Q: What does PET-OMAD-S (machine-learned potential) give for magnesium orthosilicate (No. 164) (-0.75% axial strain in the [1$\bar{1}$00] direction)?
A: The energy relative to the unstrained cell is 0.240 meV/atom and the uniaxial stress, positive in tension is -1.016 GPa.

Task: estimate the DFT-r2SCAN result for Ag$_{2}$HgSiSe$_{2}$Te$_{2}$ (No. 6) (-2.4% axial strain in the [001] direction).
Answer: energy relative to the unstrained cell 2.034 meV/atom and uniaxial stress, positive in tension -0.922 GPa

Task: estimate the DFT (LDA) result for intermetallic MnPt$_{3}$Ni$_{4}$ (No. 123) ((001) in-plane biaxial strain of +1%, no out-of-plane cell relaxation) (remark: not the ground state).
Answer: energy relative to the unstrained cell 7.799 meV/atom and mean in-plane stress, positive in tension 4.317 GPa

Q: What does PET-OMat-S (machine-learned potential) give for lanthanum yttrium oxide (No. 74) (-2% (100) biaxial strain)?
A: The energy relative to the unstrained cell is 10.33 meV/atom and the mean in-plane stress, positive in tension is -5.388 GPa.

Q: What does PET-OMat-S (machine-learned potential) give for Ni2AuZn (I4/mmm) (-1.5% biaxial strain in the (001) plane)?
A: The energy relative to the unstrained cell is 1.963 meV/atom and the mean in-plane stress, positive in tension is -1.516 GPa.

Task: estimate the PET-OMat-S+D3(BJ) (machine-learned potential) result for C$_{18}$H$_{4}$Cl$_{4}$As$_{4}$S$_{4}$ (No. 2) (-1.5% axial strain in the [001] direction).
Answer: energy relative to the unstrained cell 0.328 meV/atom and uniaxial stress, positive in tension -0.446 GPa

Task: estimate the DFT-PBEsol result for Ti$_{2}$CoNiSi$_{2}$ (titanium cobalt nickel silicide) (No. 160) (+2% (0001) biaxial strain).
Answer: energy relative to the unstrained cell 6.603 meV/atom and mean in-plane stress, positive in tension 3.650 GPa

Task: estimate the DFT-r2SCAN result for SrPb5Te6 (C2/m) (-1.5% biaxial strain in the (001) plane).
Answer: energy relative to the unstrained cell 2.977 meV/atom and mean in-plane stress, positive in tension -0.896 GPa

Q: What does DFT-r2SCAN give for Cu2CrSiSe4 (Pmn21) (+3.6% biaxial strain in the (100) plane, other dimensions held) (remark: doubtful)?
A: The energy relative to the unstrained cell is 22.96 meV/atom.

Q: What does DFT-PBEsol give for intermetallic CrFe$_{4}$Rh (No. 216) (+2.25% (001) biaxial strain) (remark: doubtful)?
A: The energy relative to the unstrained cell is 12.11 meV/atom and the mean in-plane stress, positive in tension is 7.223 GPa.

Task: estimate the PET-OMat-S (machine-learned potential) result for manganese(II) hexafluorotitanate (No. 225) (-0.5% (111) biaxial strain).
Answer: energy relative to the unstrained cell -0.001 meV/atom and mean in-plane stress, positive in tension -0.268 GPa

Q: What does PET-MAD-S 1.6+D3(BJ) (machine-learned potential) give for WMoAs2Br2 (P3m1) (+2% biaxial strain in the (0001) plane, other dimensions held)?
A: The energy relative to the unstrained cell is 10.43 meV/atom and the mean in-plane stress, positive in tension is 3.856 GPa.

Q: What does DFT-PBEsol give for intermetallic Zr$_{2}$AgNi$_{3}$In$_{2}$ (No. 115) (-3% axial strain in the [001] direction) (remark: doubtful)?
A: The energy relative to the unstrained cell is 2.585 meV/atom.

Q: What does PET-OMat-S (machine-learned potential) give for TaNbO$_{5}$ (tantalum niobium oxide) (No. 6) (+1.6% (001) biaxial strain)?
A: The energy relative to the unstrained cell is 9.514 meV/atom and the mean in-plane stress, positive in tension is 6.676 GPa.

Q: What does CHGNet 0.3.0 (machine-learned potential) give for CoNi5O8 (F-43m) (+2% biaxial strain in the (111) plane)?
A: The energy relative to the unstrained cell is 3.339 meV/atom and the mean in-plane stress, positive in tension is 2.402 GPa.

Q: What does BEEF-vdW give for intermetallic Mg$_{7}$Zn (No. 187) (+1% axial strain in the [1$\bar{1}$00] direction)?
A: The energy relative to the unstrained cell is 0.350 meV/atom and the uniaxial stress, positive in tension is 0.633 GPa.

Task: estimate the MACE-MPA-0 (machine-learned potential) result for delafossite silver aluminum oxide (No. 166) (-2.4% axial strain in the [1$\bar{1}$00] direction).
Answer: energy relative to the unstrained cell 5.296 meV/atom and uniaxial stress, positive in tension -6.242 GPa

Q: What does r2SCAN+SOC give for ScIn3AlN5 (Imm2) (+3% biaxial strain in the (001) plane, other dimensions held)?
A: The energy relative to the unstrained cell is 24.52 meV/atom and the mean in-plane stress, positive in tension is 8.747 GPa.

Q: What does PET-OMat-S+D3(BJ) (machine-learned potential) give for β-MoSi2 (P6222) (+1.6% biaxial strain in the (10-10) plane)?
A: The energy relative to the unstrained cell is 10.14 meV/atom and the mean in-plane stress, positive in tension is 7.457 GPa.

Task: estimate the DFT-PBEsol result for intermetallic W$_{3}$Mo$_{2}$ (No. 69) (+0.75% axial strain in the [001] direction) (remark: doubtful).
Answer: energy relative to the unstrained cell 0.995 meV/atom

Q: What does PET-MAD-S 1.6 (machine-learned potential) give for Sc$_{2}$InS (scandium indium sulfide) (No. 166) (+3% axial strain in the [1$\bar{1}$00] direction)?
A: The energy relative to the unstrained cell is 5.358 meV/atom and the uniaxial stress, positive in tension is 2.593 GPa.

Q: What does DFT-PBEsol give for Ru$_{2}$As$_{3}$P (No. 6) (-2.4% (001) biaxial strain)?
A: The energy relative to the unstrained cell is 24.63 meV/atom and the mean in-plane stress, positive in tension is -10.42 GPa.

Task: estimate the PET-MAD-S 1.6 (machine-learned potential) result for ZnNbF$_{6}$ (zinc niobium fluoride) (No. 225) (-0.5% (001) biaxial strain).
Answer: energy relative to the unstrained cell 0.501 meV/atom and mean in-plane stress, positive in tension -1.071 GPa

Task: estimate the DFT-PBEsol result for Ba$_{9}$Ge$_{4}$O (No. 87) (+0.5% axial strain in the [001] direction).
Answer: energy relative to the unstrained cell 0.115 meV/atom and uniaxial stress, positive in tension 0.224 GPa